Simulation summary

1. CsKTe3 (space group Cmc2_1, No. 36): r²SCAN+rVV10 mean atomic volume 41.4 A^3/atom